Computed values

optB86b-vdW predicts that IrAg7 [Fm-3m, cubic] (ε_biax = +3% in the (001) plane) has a density of states within about 0.2 eV of the Fermi level of 0.393 states/eV per atom, an energy relative to the unstrained cell of 7.820 meV/atom and a mean in-plane stress, positive in tension of 2.230 GPa.

LDA predicts that half-Heusler LuPtBi [F-43m] has a volume of 23 Å³/atom.

r²SCAN gives BaSeWO6 [P3] a lowest optical phonon at the zone centre (negative if imaginary) of 65.52 cm⁻¹, a mean electronic relative permittivity of 3.469, a long-wavelength refractive index (mean over directions) of 1.863 and a birefringence (extraordinary less ordinary index) of -0.282.

r²SCAN predicts that Sr2STe [P4/mmm, tetragonal] (lattice fixed to that of Ba2STe) (remark: without LO-TO splitting) has a highest zone-center phonon of 129 cm-1.

WC gives Pd4Ni [C2/m, monoclinic] a density of states within about 0.4 eV of the Fermi level of 1.552 states/eV per atom, a spin polarisation near the Fermi level of -29.50 % and a largest spin moment on one atom of 0.895 μB.

r2SCAN+D3(BJ) predicts that WTi2S2Se4 [Cm] has a density of states within about 0.2 eV of the Fermi level of 0.359 states/eV per atom.

HSE06+D3(BJ) predicts that InGaTe3 [Cmc21, orthorhombic] (uniaxial [100] strain of +1.5%) (remark: without LO-TO splitting) has a highest zone-center phonon of 243 cm-1.

GW (G₀W₀@r2SCAN) predicts that Zr2TiHfO8 [C222, orthorhombic] (lattice fixed to that of Zr2TiGeO8) has a theoretical band gap of 5.1 eV.

vdW-DF2 gives Sr2Au4ZnAgAl4 [C2/m, monoclinic] a formation energy of -0.6 eV/atom.

HSE03 gives Ti3ZnIn2 [P4/mmm, tetragonal] a volume of 18 Å³/atom.

rigid-ion Morse (force field) predicts that NiSiO3 [R-3, rhombohedral] (uniaxial strain ∥ [0001]: -2.25%, transverse dimensions constant) has an energy relative to the unstrained cell of 5.680 meV/atom and a uniaxial stress, positive in tension of -9.031 GPa.

HSE06 gives La2Hf2O7 [C2/m, monoclinic] (remark: without LO-TO splitting) a highest zone-center phonon of 802 cm-1. In experiments on La2Hf2O7 (pyrochlore, Fd-3m), the highest zone-centre phonon is 755 cm⁻¹ (powder, highest Raman-active mode, F2g, Raman spectroscopy).

mTASK predicts that InAl3As2Sb2 [R3m, rhombohedral] has a theoretical smallest direct gap of 1.613 eV.

HSEsol predicts that C15 TiCr2 (ε_biax = +1.5% in the (001) plane) has a theoretical band gap of 0.0 eV.

vdW-DF3-opt2 predicts that Ti3NbN [Pm-3m] has a density of states within about 0.4 eV of the Fermi level of 0.690 states/eV per atom.

rVV10 predicts that SiSSe [C2/m] (at 2 GPa) (remark: without LO-TO splitting) has a highest zone-center phonon of 547 cm-1.